Simulation summary

- Al₃InNP₂As (Pm, monoclinic): HSE06 hybrid DFT (remark: doubtful: it includes the strain energy of another functional's geometry) energy of mixing from Al4NP2As and In4NP2As in the Pm structure 31.27 meV/atom